Ba2 Bi1 O6 Sc1 (Fm-3m); DFT (r2SCAN); slope of Eg versus pressure 55.7 meV/GPa; calculated band gap volume deformation potential -7.68 eV; calculated volume deformation potential of the minimum direct band gap -7.73 eV; bulk modulus −V(∂P/∂V) 138 GPa
C26H28O2S4 (P-1); r²SCAN+rVV10; slope of Eg versus pressure -59.5 meV/GPa; calculated band gap volume deformation potential 0.71 eV; calculated volume deformation potential of the minimum direct band gap 0.71 eV; bulk modulus −V(∂P/∂V) 12.0 GPa
SnSb2Se5 (P1); r²SCAN+rVV10; slope of Eg versus pressure -211 meV/GPa; calculated band gap volume deformation potential 2.25 eV; calculated volume deformation potential of the minimum direct band gap 1.08 eV; bulk modulus −V(∂P/∂V) 10.7 GPa
Y3AsO7 (Cmcm); DFT (r2SCAN); slope of Eg versus pressure 36.2 meV/GPa; calculated band gap volume deformation potential -6.47 eV; calculated volume deformation potential of the minimum direct band gap -6.84 eV; bulk modulus −V(∂P/∂V) 179 GPa
CsMnSe2 (C2/c); r²SCAN+rVV10; slope of Eg versus pressure -85.1 meV/GPa; calculated band gap volume deformation potential 1.28 eV; calculated volume deformation potential of the minimum direct band gap 0.68 eV; logarithmic derivative of the magnetic moment with respect to volume 0.13; bulk modulus −V(∂P/∂V) 15.1 GPa
Cl3 Cu3 Gd1 H6 O6 (P-3m1); DFT (r2SCAN); slope of Eg versus pressure 13.7 meV/GPa; calculated band gap volume deformation potential -0.88 eV; calculated volume deformation potential of the minimum direct band gap -0.88 eV; logarithmic derivative of the magnetic moment with respect to volume 0.01; bulk modulus −V(∂P/∂V) 64.3 GPa
C6H4BrNO (P21/c); r²SCAN+rVV10; slope of Eg versus pressure -99.6 meV/GPa; calculated band gap volume deformation potential 1.16 eV; calculated volume deformation potential of the minimum direct band gap 0.69 eV; bulk modulus −V(∂P/∂V) 11.7 GPa
F10 Nb1 Sb1 (P-1); r²SCAN+rVV10; slope of Eg versus pressure 34.3 meV/GPa; calculated band gap volume deformation potential -0.51 eV; calculated volume deformation potential of the minimum direct band gap -0.51 eV; bulk modulus −V(∂P/∂V) 15.0 GPa
Au1 I3 Rb1 (C2/m); r²SCAN+rVV10; slope of Eg versus pressure -271 meV/GPa; calculated band gap volume deformation potential 4.06 eV; calculated volume deformation potential of the minimum direct band gap 4.50 eV; bulk modulus −V(∂P/∂V) 15.0 GPa
NiCr2V3(PO4)6 (P1); r²SCAN+U; slope of Eg versus pressure -6.7 meV/GPa; calculated band gap volume deformation potential 1.05 eV; calculated volume deformation potential of the minimum direct band gap 1.07 eV; logarithmic derivative of the magnetic moment with respect to volume 0.29; bulk modulus −V(∂P/∂V) 156 GPa
Cu1 S3 V1 (Pnma); DFT (r2SCAN); slope of Eg versus pressure 12.5 meV/GPa; calculated band gap volume deformation potential -0.61 eV; calculated volume deformation potential of the minimum direct band gap 1.56 eV; bulk modulus −V(∂P/∂V) 48.6 GPa
Cr1 Mg3 N4 (Pmn21); DFT (r2SCAN); slope of Eg versus pressure 14.4 meV/GPa; calculated band gap volume deformation potential -1.93 eV; calculated volume deformation potential of the minimum direct band gap -1.40 eV; bulk modulus −V(∂P/∂V) 134 GPa
As2 Gd1 K3 S8 (C2/c); r²SCAN+rVV10; slope of Eg versus pressure -55.8 meV/GPa; calculated band gap volume deformation potential 1.01 eV; calculated volume deformation potential of the minimum direct band gap 1.04 eV; logarithmic derivative of the magnetic moment with respect to volume 0.00; bulk modulus −V(∂P/∂V) 18.1 GPa
Fe1 O5 S1 (C2/c); r²SCAN+U; slope of Eg versus pressure 20.7 meV/GPa; calculated band gap volume deformation potential -1.23 eV; calculated volume deformation potential of the minimum direct band gap -0.97 eV; logarithmic derivative of the magnetic moment with respect to volume 0.36; bulk modulus −V(∂P/∂V) 59.2 GPa
C9H12LiNO3 (P-1); r²SCAN+rVV10; slope of Eg versus pressure -64.5 meV/GPa; calculated band gap volume deformation potential 0.73 eV; calculated volume deformation potential of the minimum direct band gap 0.81 eV; bulk modulus −V(∂P/∂V) 11.4 GPa
Sr3CaMn2O8 (P4mm); r²SCAN+U; slope of Eg versus pressure 30.6 meV/GPa; calculated band gap volume deformation potential -4.34 eV; calculated volume deformation potential of the minimum direct band gap -4.34 eV; logarithmic derivative of the magnetic moment with respect to volume 0.41; bulk modulus −V(∂P/∂V) 142 GPa
Cs1 H5 O12 P3 Re1 (P-1); DFT (r2SCAN); slope of Eg versus pressure -3.5 meV/GPa; calculated band gap volume deformation potential 0.07 eV; calculated volume deformation potential of the minimum direct band gap 0.09 eV; logarithmic derivative of the magnetic moment with respect to volume 0.00; bulk modulus −V(∂P/∂V) 20.7 GPa
Mo1 O5 V1 (P4/n); r²SCAN+U+rVV10; slope of Eg versus pressure -46.8 meV/GPa; calculated band gap volume deformation potential 1.56 eV; calculated volume deformation potential of the minimum direct band gap 1.49 eV; logarithmic derivative of the magnetic moment with respect to volume 0.03; bulk modulus −V(∂P/∂V) 33.2 GPa
KTi2Cl6 (C2/m); r²SCAN+U+rVV10; slope of Eg versus pressure 31.8 meV/GPa; calculated band gap volume deformation potential -0.68 eV; calculated volume deformation potential of the minimum direct band gap -0.55 eV; logarithmic derivative of the magnetic moment with respect to volume 0.03; bulk modulus −V(∂P/∂V) 21.3 GPa
Sn4SiS6 (Cc); r²SCAN+rVV10; slope of Eg versus pressure -94.4 meV/GPa; calculated band gap volume deformation potential 2.21 eV; calculated volume deformation potential of the minimum direct band gap 4.17 eV; bulk modulus −V(∂P/∂V) 23.4 GPa
BaZnCl4 (Pnna); r²SCAN+rVV10; slope of Eg versus pressure 51.9 meV/GPa; calculated band gap volume deformation potential -1.37 eV; calculated volume deformation potential of the minimum direct band gap -1.37 eV; bulk modulus −V(∂P/∂V) 26.4 GPa
Cl2 O1 S1 (P21/c); r²SCAN+rVV10; slope of Eg versus pressure -55.7 meV/GPa; calculated band gap volume deformation potential 0.53 eV; calculated volume deformation potential of the minimum direct band gap 0.58 eV; bulk modulus −V(∂P/∂V) 9.5 GPa
AgC5O3NH4S (C2); r²SCAN+rVV10; slope of Eg versus pressure -74.4 meV/GPa; calculated band gap volume deformation potential 1.76 eV; calculated volume deformation potential of the minimum direct band gap 1.51 eV; bulk modulus −V(∂P/∂V) 23.7 GPa
C11H13N2O5PZn (P21); r²SCAN+rVV10; slope of Eg versus pressure -50.9 meV/GPa; calculated band gap volume deformation potential 0.93 eV; calculated volume deformation potential of the minimum direct band gap 0.94 eV; bulk modulus −V(∂P/∂V) 18.4 GPa